Compound	Symmetry	System	Theory	Remark	Result
LiLa2FeO6	R-3	-	HISS	not the ground state	calculated widest gap near the Fermi level 3.163 eV; calculated gap between filled and empty levels 3.163 eV; largest spin moment on one atom 2.774 μB
Co1 Cr1 Rh2	I4/mmm, #139	(100) surface plane, 3.7 Å thick film	HSE06	doubtful: it includes the strain energy of another functional's geometry	surface energy 2.1 J/m2